{"compound": "ScPd2Sb", "space_group": "Fm-3m", "system": "(331) surface", "method": "DFT-r2SCAN", "surface energy γ [J/m^2]": 1.04}
{"compound": "(21-30) CGe₃Mo₂Nb₃ surface", "space_group": "P6₃/mcm", "method": "DFT-r2SCAN", "surface energy γ [J/m^2]": 2.03}
{"compound": "(3 1 0) spinel CdSe₄Y₂ surface", "method": "r2SCAN+rVV10", "surface energy γ [J/m^2]": 0.75}
{"compound": "(0001) C₂MoPtRe₂ surface", "space_group": "P-6m2", "method": "DFT-r2SCAN", "surface energy γ [J/m^2]": 2.54}
{"compound": "(3 1 -1) ordered Mg₀.₂Cd₀.₈O surface", "space_group": "C2/m", "method": "DFT-r2SCAN", "surface energy γ [J/m^2]": 1.05}
{"compound": "(10-10) LaNi₂Ru₃ surface", "space_group": "P6/mmm", "method": "DFT-r2SCAN", "surface energy γ [J/m^2]": 1.94}
{"compound": "(0 0 1) Cd₂₁NiSe₂₂ surface", "space_group": "P-1", "system": "spin polarisation off", "method": "DFT-r2SCAN", "surface energy γ [J/m^2]": 0.38}
{"compound": "herzenbergite (SSn)", "system": "(1 0 0) surface plane", "method": "r2SCAN+rVV10", "surface energy γ [J/m^2]": 0.27}
{"compound": "(21-31) Ge₃P₂Se₃ surface", "space_group": "R3m", "method": "r2SCAN+D4", "surface energy γ [J/m^2]": 0.30}
{"compound": "(0001) Eu₆O₁₂Te surface", "space_group": "R-3", "method": "DFT-r2SCAN", "surface energy γ [J/m^2]": 0.83}
{"compound": "(11-22) ordered TaGe₁.₅Si₀.₅ surface", "space_group": "P3₁12", "method": "DFT-r2SCAN", "surface energy γ [J/m^2]": 1.58}
{"compound": "(0 0 1) Ni₂Pt₃ surface", "space_group": "I4/mmm", "method": "DFT-r2SCAN", "surface energy γ [J/m^2]": 1.79}
{"compound": "(1 1 -2) Mo₂S₄Se₃ surface", "space_group": "C2", "method": "r2SCAN+rVV10", "remark": "may be polar", "surface energy γ [J/m^2]": 0.71}
{"compound": "FeCo2Si3", "space_group": "P212121", "system": "(110) surface", "method": "DFT-r2SCAN", "surface energy γ [J/m^2]": 2.07}
{"compound": "(0 1 0) AgCdGaTe₃ surface", "space_group": "Cm", "method": "DFT-r2SCAN", "surface energy γ [J/m^2]": 0.24}
{"compound": "(1 0 1) Cs₂FH₅RbY surface", "space_group": "I4mm", "method": "DFT-r2SCAN", "remark": "perhaps lowered by a distortion", "surface energy γ [J/m^2]": 0.25}
{"compound": "(1 0 0) In₁₈N₂₀W surface", "space_group": "P2₁/m", "method": "DFT-r2SCAN", "surface energy γ [J/m^2]": 1.25}
{"compound": "(1 0 -1) Ni₂O₈PtRh surface", "space_group": "P2/m", "method": "DFT-r2SCAN", "surface energy γ [J/m^2]": 0.74}
{"compound": "(01-11) BiCs₃O₈V₂ surface", "space_group": "P-3m1", "method": "DFT-r2SCAN", "surface energy γ [J/m^2]": 0.32}
{"compound": "sulvanite Cu3VS4", "space_group": "P-43m", "system": "(311) surface", "method": "DFT-r2SCAN", "remark": "may be polar", "surface energy γ [J/m^2]": 0.69}
{"compound": "(01-15) Be₂C₃Ti₂ surface", "space_group": "R-3m", "method": "DFT-r2SCAN", "surface energy γ [J/m^2]": 1.75}
{"compound": "(10-14) AlCoLa₂O₆ surface", "space_group": "R-3", "system": "spin polarisation off", "method": "DFT-r2SCAN", "surface energy γ [J/m^2]": 1.55}
{"compound": "(1 0 -1) Fe₈Ga surface", "space_group": "C2/m", "method": "DFT-r2SCAN", "surface energy γ [J/m^2]": 2.41}
{"compound": "(0 1 1) Al₃KO₅ surface", "space_group": "P2₁2₁2₁", "method": "DFT-r2SCAN", "surface energy γ [J/m^2]": 1.14}
{"compound": "(2 4 -1) Al₉O₂₄Sc₇ surface", "space_group": "Cm", "method": "DFT-r2SCAN", "surface energy γ [J/m^2]": 1.61}
{"compound": "(1 2 0) β-GeMn₂O₄ surface", "method": "r2SCAN+U", "surface energy γ [J/m^2]": 0.99}
{"compound": "LaNiGa2", "space_group": "Cmcm", "system": "(111) surface, no spin", "method": "DFT-r2SCAN", "surface energy γ [J/m^2]": 1.23}
{"compound": "(1 0 1) weberite-type La₃O₇Ta surface", "method": "DFT-r2SCAN", "surface energy γ [J/m^2]": 0.88}
{"compound": "IrPt3Si2", "space_group": "P-62m", "system": "(0001) surface", "method": "DFT-r2SCAN", "surface energy γ [J/m^2]": 1.62}
{"compound": "CuFeS2", "space_group": "I-42d", "system": "(112) surface", "method": "DFT-r2SCAN", "remark": "may be polar", "surface energy γ [J/m^2]": 0.74}
{"compound": "(0 1 0) Be₂GeN₄Si surface", "space_group": "Pmc2₁", "method": "DFT-r2SCAN", "surface energy γ [J/m^2]": 2.05}
{"compound": "(1 0 2) LaNPt surface", "space_group": "P4₂/mmc", "method": "DFT-r2SCAN", "surface energy γ [J/m^2]": 0.85}